Computed values

Task: estimate the RPBE//r2SCAN+rVV10 result for the etch step (*N)SnF3 + HCl(g) → *NH + SnClF3(g) (HCl breaking the last Sn-N back bond; once the site has reacted with 2 HF; Sn in place of the reacting Si atom; the site also has a dative bond to *NH; the site also has a dative bond to *NH2) on NH2/NH-terminated β-Si3N4(0001) (6.0 NH2/nm², 6.0 NH/nm²) (1.50 nm² cell) (remark: not checked against measurements).
Answer: initial-state adsorption energy E_ad (negative for binding) -0.23 eV, energy of reaction for infinitely separated reactants and products -0.71 eV, reaction energy from separated reactants to adsorbed products -1.16 eV and E_des of the gaseous product 0.45 eV

Q: What does r2SCAN+rVV10 give for an unsupported (010) nanosheet comprising 6 cationic layers of m-HfO2 (P21/c) (with 1 H2O taken up on each face per 26 Å² cell) (remark: not checked against measurements; sensitive to the arrangement of H; the k-mesh can miss a band edge)?
A: The surface ionization potential on the side where the vacuum level lies higher is 7.13 eV, the ionization energy (IE) on the side with the lower vacuum energy is 6.84 eV, the depth of the conduction band minimum below the higher of the two surface vacuum levels is 2.39 eV, the EA (lower-vacuum-level face) is 2.09 eV and the calculated band-gap energy (counting any surface states) is 4.74 eV.

Task: estimate the ωB97M-V//ωB97X-D3(BJ) result for the gas-phase oxidative addition IrCl(CO)2 + H2O → IrH(OH)Cl(CO)2 (remark: this method missed its lab check on activation energies).
Answer: activation enthalpy ΔH‡ at 298 K for the singlet pathway from isolated reactants 32.2 kJ/mol

Task: estimate the rev-vdW-DF2 result for T1-pentamolybdenum trisilicide.
Answer: highest phonon wavenumber, LO-TO splitting not included 466 cm-1, zero-point vibrational energy 0.044 eV/atom and molar vibrational entropy at 298 K (per mole of formula units) 203.2 J/(mol K)

Q: What does LAK on r2SCAN geometries give for an In atom (bonded to 4 O; to 5 O without the defect; 2.59 Å from the defect) at an O vacancy (charge +2; the missing O was bonded to 2 In and 1 Ga; nearest metals In at 2.5 Å, In at 2.6 Å, Ga at 2.9 Å, Ga at 3.1 Å and In at 3.5 Å) in amorphous indium gallium oxide with an atomic In:Ga ratio of 3:1 (remark: such values missed their lab check, which had only other elements; a learned potential made the glass)?
A: The ¹¹⁵In quadrupolar coupling constant C_Q is 228 MHz.

Q: What does r2SCAN+rVV10 give for w-Zn0.67Mg0.33O with 2.08% Sn and 2.08% compensating vacancies on the cation sublattice (stress-free, one quasi-random Zn30Mg16SnO48 cell) (remark: this method missed its lab check)?
A: The basal-plane high-frequency permittivity ε_∞,11, 3 ∥ c is 3.67 and the ε_∞,∥ is 3.76.

Task: estimate the harmonic transition-state theory on RPBE//rev-vdW-DF2 result for the elementary step CH3NC(CH3)NCH* → CH3NC(CH3)NC* + H* at the Al/Rh-terminated (110) surface of RhAl.
Answer: log10 of the forward rate constant in s⁻¹ at 200 °C 6.6, log10 of the forward rate constant in s⁻¹ at 300 °C 7.8, log10 of the forward rate constant in s⁻¹ at 400 °C 8.6 and log10 of the reverse rate constant in s⁻¹ at 300 °C, per site at unit coverages 4.0

Q: What does transition-state theory on rev-vdW-DF2//r2SCAN+rVV10 give for the reaction O-H* + Ru(EtCp)2 → O-Ru(EtCp)* + EtCpH (Ru(EtCp)2 = bis(ethylcyclopentadienyl)ruthenium) at a full inhibitor layer of trimethoxy(propyl)silane (bound by Si(nPr)(OMe)3 + H* → SiC5H13O2* + CH4O; 2.8 per nm²) on amorphous SiO2 film surface with an areal OH density of 4.1/nm² (1.45 nm² cell, gas at 10 Pa) (remark: not checked against measurements; from a constrained structure, not a true saddle; one patch of a glass that a learned potential made; the slab has a lower form; with estimated vibrations)?
A: The log10(k/s⁻¹) from the adsorbed state at 250 °C is -55.9.

Task: estimate the detailed balance with unit sticking on r2SCAN+rVV10//rev-vdW-DF2 result for EtCpH(ads) on Ir(211) (EtCpH: 1-ethylcyclopentadiene) (remark: the same calculation in rev-vdW-DF2 missed its lab check on binding energies).
Answer: log10 of the desorption rate constant in s⁻¹ at 200 °C -22.6, log10 of the desorption rate constant in s⁻¹ at 300 °C -15.4 and log10 of the desorption rate constant in s⁻¹ at 400 °C -10.3

Q: What does PBEsol at r2SCAN's lattice give for the C_O–H_i pair in β-gallium oxide (charge +3, at a 3-fold site of O, C1 but nearly Cs symmetry, local vibrational mode: the highest of 5, mainly a stretch of C-H)?
A: The ω_harm is 2922 cm-1.

Task: estimate the ωB97X-D3(BJ) result for gaseous WF5Cl⁻ (doublet, anion of: chloropentafluorotungsten).
Answer: stockholder (Hirshfeld) charge on W 0.64 e, minimum Hirshfeld charge on a single F atom -0.28 e, maximum Hirshfeld atomic charge q_max(F) -0.24 e, stockholder (Hirshfeld) charge on Cl -0.32 e, integrated spin density on the W atom (Hirshfeld partitioning) 0.77 and lowest Hirshfeld spin population on a single F atom 0.01

Task: estimate the PBE0-D3(BJ)//ωB97X-D3(BJ) result for the pyridine-loss channel leading to SiCl2⁻ in gas-phase DEA to SiCl2·py (py: pyridine) (remark: not checked against measurements).
Answer: minimum energy thermochemically required for the reaction at 0 K -0.20 eV

Q: What does r2SCAN+rVV10//rev-vdW-DF2 give for cleavage of SiClCH3* into CH3* and SiCl* on PtSi(011) terminated by Si (axis convention b < a < c) (remark: not checked against measurements)?
A: The reaction energy with each species adsorbed separately is -0.62 eV.

Task: estimate the CCSD(T)//ωB97X-D3(BJ) result for the gas-phase reaction e + GeOCl → GeCl + O⁺ + 2e (remark: not checked against measurements).
Answer: minimum energy thermochemically required for the reaction at 0 K 17.57 eV

Q: What does DD-PBE0 on HSE06 geometries give for a Re_Ga center in IGZO (P2/m) (Ga and Zn ordered in rows, charge +3, spin 1/2, about Cs symmetry, nucleus: Zn with 4 O at 1.91 to 2.10 Å, 3.34 Å from the atom with the most spin, mean of 2 alike)?
A: The zinc-67 nuclear quadrupole coupling constant (NQCC) is 19.9 MHz and the N↑ − N↓ in the atom's Voronoi cell is 0.001 electrons.

Q: What does r2SCAN+rVV10 give for the removal of one surface atom as SH(g) on monolayer MoS2 with 2.9 H per nm² adsorbed (1.40 nm² cell) (remark: not checked against measurements; an upper bound)?
A: The ΔE_removal at the most favorable site found, with any ligands drawn from the surface is -0.43 eV.

Q: What does optB88-vdW//rev-vdW-DF2 give for the reaction Ni(tmeda)Cl2* + SiCl3* → Ni(tmeda)Cl* + SiCl4* on Ni-terminated δ-Ni2Si(100) (axes b < a < c) (tmeda: tetramethylethylenediamine) (remark: the same calculation in rev-vdW-DF2 missed its lab check; only an estimate, as no saddle converged; further bonds break past the saddle)?
A: The E_a relative to separately adsorbed reactants is 0.78 eV.

Task: estimate the HSE06 on r2SCAN geometries result for Sb-doped 3C-SiC (F-43m) with 3.7% of the C sites substituted (1.8×10²¹ cm⁻³) (periodic array of neutral dopants, at the undoped r2SCAN lattice, no spin-orbit coupling) (remark: this method missed its lab check).
Answer: rigid-band electron optical effective mass of the undoped host at equal carrier density 0.371 m0 and unscreened plasma energy of the undoped host in the rigid-band approximation at the same electron concentration 2.58 eV

Task: estimate the PBE0-D3(BJ)//ωB97X-D3(BJ) result for the gas-phase dissociative electron attachment e⁻ + SiHMeCl2 → SiMeCl2 + H⁻ (remark: not checked against measurements).
Answer: minimum energy thermochemically required for the reaction at 0 K 3.13 eV

Q: What does r2SCAN with spin–orbit coupling give for L12 PbPd3 (r2SCAN structure)?
A: The ρ₀λ product (constant mean free path approximation) is 78.6 ×10⁻¹⁶ Ω m².

Q: What does HSE06 on r2SCAN geometries give for an O atom (bonded to 3 In and 1 Ga; 3.71 Å from the defect) at interstitial H (charge -1; as a hydroxyl; nearest metals Zn at 2.6 Å, Ga at 2.6 Å, In at 2.8 Å, Ga at 2.9 Å and Zn at 3.3 Å) in amorphous In-Ga-Zn oxide (In:Ga:Zn = 3:2:1) (remark: such values missed their lab check; a learned potential made the glass; metals trap two of the electrons, and in HSE06 such forms are almost never as stable as charge +1; includes a lasting rearrangement of the glass)?
A: The electric quadrupole coupling constant C_Q of the O-17 nucleus is -1.65 MHz.

Task: estimate the PBE0-D3(BJ)//ωB97X-D3(BJ) result for the gas-phase dissociative ionization e⁻ + GeMe2(OH)2 → GeMe2(OH) + OH⁺ + 2 e⁻ (remark: not checked against measurements).
Answer: minimum energy thermochemically required for the reaction at 0 K 17.40 eV

Q: What does B3LYP-D4/C-PCM with no outer waters give for [NbO(H3SiO4)(OH)2(H2O)2] dissolved in water (distorted octahedral, singlet, ligand bound by 1 O, protonated at O ×3; ligand, in any protonation state: silicate)?
A: The highest harmonic frequency is 3813 cm-1.

Q: What does HISS give for H_i point defect near the interface of a-Al2O3 on a-InGaZnO4 (4.7 Å into the amorphous InGaZnO4 from interface 1, bonded to 1 O at charge +1, bonded to 1 In + 1 Zn at charge -1, Fermi level at the VBM of amorphous InGaZnO4, against H2 molecules) (remark: one site in one model; includes a wider rearrangement of the stack; not converged with the cell's size; not checked against measurements)?
A: The formation energy of the defect with charge q = +1 is -4.10 eV.